monoclinic BiSb₂Sc₆Te₃ (C2/m) by r2SCAN+rVV10 => DOS at the Fermi level (SOC included) 0.52 per eV per atom